[LAK on r²SCAN geometries] amorphous In-Ga-Zn oxide (In:Ga:Zn = 1:1:2), Ga atom (bonded to 4 O; 3.74 Å from the defect) (the higher in coupling of 2 such) at an O vacancy holding one H (charge +1; as H on metal; the missing O was bonded to 1 In and 2 Zn; nearest metals Zn at 1.8 Å, Zn at 1.9 Å, In at 2.8 Å, Zn at 2.8 Å and Zn at 3.3 Å) (remark: such values missed their lab check; a learned potential made the glass): NQCC C_Q for Ga-71 = 14.4 MHz
[HSE06 on r²SCAN geometries] amorphous 1:2:1 indium-gallium-zinc oxide, Ga atom (bonded to 4 O at 1.82 to 1.94 Å), melt-quench model no. 4, without defects (remark: such values missed their lab check; a learned potential made the glass): NQCC C_Q for Ga-71 = 18.3 MHz
[LAK on r²SCAN geometries] amorphous InGaZnO4 (cooled at 270 K/ps), Ga atom (bonded to 5 O; 3.80 Å from the defect) at an O vacancy holding one H (charge +1; as H on metal; the missing O was bonded to 1 In and 2 Zn; nearest metals Zn at 1.8 Å, In at 2.2 Å, Zn at 2.3 Å, In at 2.8 Å and Ga at 3.1 Å) (remark: such values missed their lab check; a learned potential made the glass; includes a lasting rearrangement of the glass): NQCC C_Q for Ga-71 = 13.7 MHz
[r2SCAN meta-GGA] amorphous Ga2O3, Ga atom (bonded to 4 O; to 5 O without the defect; 3.19 Å from the defect) at interstitial H (charge -1; as H on metal; nearest metals Ga at 1.7 Å, Ga at 1.8 Å, Ga at 2.6 Å, Ga at 3.2 Å and Ga at 3.4 Å) (remark: such values missed their lab check; a learned potential made the glass; usually not the lowest form at this charge; the sign means little, as η is near 1): NQCC C_Q for Ga-71 = 18.1 MHz, EFG tensor asymmetry = 0.95
[LAK on r²SCAN geometries] amorphous In-Ga mixed oxide with a molar In-to-Ga ratio of 1:1, Ga atom (bonded to 4 O; 2.31 Å from the defect) at interstitial H (charge -1; as a hydroxyl; nearest metals Ga at 2.3 Å, In at 2.5 Å, In at 2.8 Å, In at 3.1 Å and In at 3.4 Å) (remark: such values missed their lab check; a learned potential made the glass; metals trap two of the electrons, and in HSE06 such forms are almost never as stable as charge +1; includes a lasting rearrangement of the glass): NQCC C_Q for Ga-71 = 13.4 MHz
[HSE06 on r²SCAN geometries] amorphous 1:4:1 indium-gallium-zinc oxide, Ga atom (with a share of the trapped electrons; neighbours O at 1.86 and 1.94 Å; H at 2.15 Å; nearest metal Zn at 2.40 Å; 2.15 Å from the defect) at an O vacancy holding one H (charge -1; as H on metal; the missing O was bonded to 3 Ga; nearest metals Ga at 1.8 Å, Ga at 2.2 Å, Ga at 2.4 Å, Ga at 2.8 Å and Zn at 3.2 Å) (remark: such values missed their lab check; a learned potential made the glass; it may ionize in a larger cell; metals trap two of the electrons, and in HSE06 such forms are almost never as stable as charge +1; the sign means little, as η is near 1): NQCC C_Q for Ga-71 = 45.0 MHz, EFG tensor asymmetry = 0.95
[LAK on r²SCAN geometries] amorphous In-Ga mixed oxide with a molar In-to-Ga ratio of 2:1, Ga atom (bonded to 4 O; 3.62 Å from the defect) at an O vacancy (charge 0; the missing O was bonded to 1 In and 2 Ga; nearest metals In at 1.7 Å, Ga at 1.8 Å, Ga at 2.5 Å, Ga at 3.3 Å and In at 3.4 Å) (remark: such values missed their lab check; a learned potential made the glass; includes a lasting rearrangement of the glass): NQCC C_Q for Ga-71 = 18.4 MHz
[LAK on r²SCAN geometries] amorphous Ga-Zn oxide (Ga:Zn = 5:1), Ga atom (bonded to 5 O; 2.40 Å from the defect) at interstitial H (charge -1; as a hydroxyl; nearest metals Zn at 2.4 Å, Ga at 2.4 Å, Ga at 2.9 Å, Ga at 3.1 Å and Ga at 3.6 Å) (remark: such values missed their lab check; a learned potential made the glass; metals trap two of the electrons, and in HSE06 such forms are almost never as stable as charge +1; includes a lasting rearrangement of the glass): NQCC C_Q for Ga-71 = -10.0 MHz